crystal; space group; system; functional; carbon-13 contact hyperfine coupling [MHz]; anisotropic ¹³C HFC A_aniso (A∥ = A_iso + 2A_aniso) [MHz]; Voronoi spin population of the atom [electrons]; PAW-sphere s spin population of the atom [electrons]; local p-channel spin population (PAW-sphere projection) [electrons]
4H-SiC; P63mc; Be on Si's site, 4H polytype, charge -1, spin 1/2, on the hexagonal site of Si, about Cs symmetry, nucleus: C with 4 Si at 1.89 to 1.90 Å, 2.95 Å from the atom with the most spin, mean of 2 alike; HSE06; 12.7; 5.51; 0.049; 0.003; 0.029